DFT results

Crystal, Symmetry, Method, Formation energy [eV per atom]
Cu2BiScSe4, Amm2, r2SCAN, -0.67
trigonal OsLaSbO6, P312, vdW-DF-cx, -2.01